The (311) facet of Pd (palladium) (thickness t = 5.8 Å) was studied in GGA-PBEsol, where its density of states within about 0.2 eV of the Fermi level equals 2.127 states/eV per atom.